Simulation summary

Task: estimate the DFT (r2SCAN) result for BaInGe2 (Pnma, #62).
Answer: ratio of absorption cross-section to particle volume for a small sphere suspended in water at wavelengths of 400 to 700 nm 13 μm²/μm³ and ratio of absorption cross-section to particle volume for a small sphere suspended in water at wavelengths of 700 to 1350 nm 5.1 μm²/μm³

Q: What does DFT (r2SCAN) give for La2YZrP4 (P2/m, #10)?
A: The ratio of absorption cross-section to particle volume for a small sphere suspended in water at wavelengths of 400 to 700 nm is 12 μm²/μm³ and the ratio of absorption cross-section to particle volume for a small sphere suspended in water at wavelengths of 700 to 1350 nm is 6.3 μm²/μm³.

Q: What does DFT (r2SCAN) give for CsC6 (P63/mmc)?
A: The ratio of absorption cross-section to particle volume for a small sphere suspended in water at wavelengths of 400 to 700 nm is 42 μm²/μm³ and the ratio of absorption cross-section to particle volume for a small sphere suspended in water at wavelengths of 700 to 1350 nm is 7.3 μm²/μm³.

Task: estimate the DFT (r2SCAN) result for Sr2Pt2Zn (Immm, #71).
Answer: ratio of absorption cross-section to particle volume for a small sphere suspended in water at wavelengths of 400 to 700 nm 22 μm²/μm³ and ratio of absorption cross-section to particle volume for a small sphere suspended in water at wavelengths of 700 to 1350 nm 9.7 μm²/μm³